Calculated properties

crystal, case, functional, remark, result
surface reaction SiCl2N(C(CH3)(NCH(CH3)2))(CH(CH3)2)(ads) → iPr-AMD(ads) + SiCl2(ads) on δ-Ni2Si(100) with Ni termination (lattice parameters b < a < c), "iPr-amd: N,N'-diisopropylacetamidinate", rev-vdW-DF2, not checked against measurements, ΔEr (each adsorbed species calculated separately) -0.16 eV
"amorphous Si36N22C28H54 (SiCN:H, [H] = 39 at.%)", "reaction Si-CH3 + H2 → Si-H + CH4 of one molecule with one Si-CH3 bond, single site chosen for a low-energy product: bond length 1.85 Å, Si under attack with 2 N and 2 C neighbors, departing C with 3 H and 1 Si neighbors and angles to the bond of 108°, 110° and 114°", r2SCAN on r2SCAN+rVV10 geometries, the same calculation in r2SCAN+rVV10 missed its lab check on reaction energies; the glass is a bond-switching model, "reaction energy (relative to the gas-phase molecule and pristine glass, by-product in the gas phase, negative if exothermic) -0.83 eV"
CHCHCHCHCH* → CHCHCHCHC* + H* on Ru(0001), -, r2SCAN+rVV10//rev-vdW-DF2, not checked against measurements, ΔEr (each adsorbed species calculated separately) -0.52 eV
reaction Zn(N(CH3)2)(C2H5)* → Zn(C2H5)* + N(CH3)2* on Mo(110), -, RPBE//rev-vdW-DF2, this method puts whole depositions too far uphill, ΔEr (each adsorbed species calculated separately) -0.43 eV
the reaction TiF4* + SiH3* → TiF3* + SiH3F* on Si-terminated C49-TiSi2(021) (axes a < c < b), -, r2SCAN+rVV10//rev-vdW-DF2, this method puts whole depositions too far uphill; the surface itself rearranges, ΔEr (each adsorbed species calculated separately) -0.24 eV
bare W(110) surface, "reaction Hf(NMe2)4 → C8H23HfN4* + H* (by C-H scission; Hf(NMe2)4 = tetrakis(dimethylamido)hafnium) at a full inhibitor layer of isopropanol (bound by iPrOH → C3H7O* + ½ H2; 4.0 per nm²), simulation cell cross-section 1.48 nm²", r2SCAN+rVV10, not checked against measurements; other bonds change too, adsorbed-product state energy with respect to the isolated reactants -0.67 eV
SiH2Cl2* → SiHCl2* + H* on the Si-terminated CoSi2(111) surface, -, rev-vdW-DF2, not checked against measurements, ΔEr (each adsorbed species calculated separately) -1.04 eV
WO2Cl2* + SiCl3* -> WO2Cl* + SiCl4* on Si-terminated tetragonal WSi2 (112), -, r2SCAN+rVV10//rev-vdW-DF2, this method puts whole depositions too far uphill, ΔEr (each adsorbed species calculated separately) 0.61 eV
otherwise adsorbate-free Ge(001)-(2×1), "reaction Br* + H* → HBr(g) (recombinative desorption) at the two atoms of one dimer (Ge-Br and Ge-H), periodic surface cell, 2.56 nm²", HSE06-D3(BJ)//r2SCAN+rVV10, not checked against measurements, energy of reaction to the separated products 2.10 eV
a-HfO2 (6.7 OH/nm²), "reaction O-H* + Hf(MeCp)2Me2 → O-Hf(MeCp)Me2* + MeCpH (Hf(MeCp)2Me2 = dimethylbis(methylcyclopentadienyl)hafnium) at a full inhibitor layer of bis(dimethylamino)dimethylsilane (bound by SiMe2(NMe2)2 + H* → SiC4H12N* + C2H7N; 1.7 per nm²), simulation cell cross-section 1.19 nm²", HSE06-D3(BJ)//r2SCAN+rVV10, "not checked against measurements; a surface atom is drawn up, over an unknown barrier; one patch of a glass that a learned potential made", adsorbed-product state energy with respect to the isolated reactants 1.93 eV; net reaction energy with reactants and products at infinite separation 1.25 eV
reaction AlH(N(CH3)2)* → Al(N(CH3)2)* + H* on Al-terminated θ-CuAl2(001), -, r2SCAN+rVV10//rev-vdW-DF2, this method puts whole depositions too far uphill, ΔEr (each adsorbed species calculated separately) 0.54 eV
4H-SiC(0001) surface with each topmost Si atom terminated by one H atom, "etch step (*C)3SiH + O(g) → (*C)3Si• + OH(g) (O• taking H), supercell cross-section 0.98 nm²", RPBE//r2SCAN+rVV10, not checked against measurements; on the hexagonally stacked one of this polytype's two terraces; other bonds change too, reaction energy ΔEr (free reactants → free products) -0.87 eV; ΔE_rxn from isolated reactants to adsorbed products (before desorption) -2.34 eV; desorption energy of the gas-phase product 1.47 eV
fragmentation of surface-bound Al(CH3CH(CH2)CH3)3Cl into Al(CH3CH(CH2)CH3)2Cl and CH3CH(CH2)CH3 adsorbates on the (111) face of Al3Sc with a mixed aluminum–scandium top layer, -, rev-vdW-DF2, this method puts whole depositions too far uphill, ΔEr (each adsorbed species calculated separately) -0.77 eV
H/Si(100)-(2×1) at one H per dimer atom, "reaction MoO2Br2 → MoOBr2(H)* + O* (in which its Mo-O bond parts, with what it took from the surface in brackets), simulation cell cross-section 1.18 nm²", optB88-vdW//r2SCAN+rVV10, not checked against measurements, adsorbed-product state energy with respect to the isolated reactants -1.39 eV
CCCC(ads) → 2 C2(ads) on Al3Ta(110) with Al termination, -, r2SCAN+rVV10//rev-vdW-DF2, not checked against measurements, ΔEr (each adsorbed species calculated separately) 0.36 eV
surface product of Ru(tmm)(CO)3 + O-H* → O-Ru(CO)3(tmm·H)* on a-Ta2O5 with 4.7 OH sites per square nanometer, "reaction Ru(CO)3(tmm·H)* + H2 → Ru(CO)2(tmm·H)(H2)* + CO, simulation cell cross-section 1.27 nm²", HSE06-D3(BJ)//r2SCAN+rVV10, not checked against measurements; one patch of a glass that a learned potential made; the slab has a lower form, adsorbed-product state energy with respect to the isolated reactants 0.61 eV; net reaction energy with reactants and products at infinite separation 0.93 eV; desorption energy of the gaseous by-product 0.32 eV
AlH2F(ads) → AlH2(ads) + F(ads) on IrAl(110) with mixed Al/Ir termination, -, rev-vdW-DF2, this method puts whole depositions too far uphill; a bond is so stretched that an adsorbate may be little more than its pieces, ΔEr (each adsorbed species calculated separately) 1.40 eV
bond-scission step CH3C(O)2CHC(CH3)O(a) → acac(a) + O(a) on the Ir(111) slab, acac: acetylacetonate, rev-vdW-DF2, not checked against measurements, ΔEr (each adsorbed species calculated separately) -0.17 eV
the reaction CCN* → CN* + C* on Ru/Si-terminated CsCl-type RuSi(110), -, rev-vdW-DF2, not checked against measurements, ΔEr (each adsorbed species calculated separately) 0.26 eV
the reaction Co(CH2CHCH2)(CO)3* → Co(CO)3* + CH2CHCH2* on Al/Co-terminated CoAl(110), -, optB88-vdW//rev-vdW-DF2, this method puts whole depositions too far uphill, ΔEr (each adsorbed species calculated separately) -2.99 eV
amorphous Si3N4 substrate covered with NH2 at 4.3 per nm² and NH at 4.3 per nm², "etch step (*N)2(*NH)SiF + HF(g) → (*N)2SiF2 + *NH2 (HF breaking the Si-N back bond (to *NH), with a neighbouring group of the surface as the proton's relay), central Si with r(Si–F) = 1.61 Å and r(Si–N) = 1.70, 1.78, 1.82 Å before reaction, scissile bond 1.70 Å, A_cell = 1.16 nm²", HSE06-D3(BJ)//r2SCAN+rVV10, "not checked against measurements; one patch of a glass that a learned potential made; one site of one small amorphous model; other bonds change too; the surface is metastable, as it has a lower form", net energy change from non-interacting reactants to product at the preferred site among those tested 1.23 eV
Ru(0001) surface covered by disordered RuO2 with 3.8 OH/nm² (Ru native-oxide model), "reaction O-H* + RuO4 → O* and (RuO4·H)*, simulation cell cross-section 1.57 nm²", optB88-vdW//r2SCAN+rVV10, not checked against measurements; its electronic state is in doubt; one patch of a glass that a learned potential made; other bonds change too, adsorbed-product state energy with respect to the isolated reactants -1.02 eV
"amorphous Si2N2O substrate exposing 1.7 NH2, 3.4 OH and 3.4 NH sites per square nanometer", "reaction N-H* + MoF6 → N-MoF5* + HF, simulation cell cross-section 1.18 nm²", optB88-vdW//r2SCAN+rVV10, not checked against measurements; its edge-sharing tetrahedra may be unusually reactive; one patch of a glass that a learned potential made; other bonds change too; the slab has a lower form, net reaction energy with reactants and products at infinite separation -0.03 eV
CH3CH(CH3)NC(CH3)NC(CH3)CH3* → CH3CH(CH3)NC(CH3)NC(CH2)CH3* + H* on Cu(111), -, rev-vdW-DF2, not checked against measurements, ΔEr (each adsorbed species calculated separately) -0.16 eV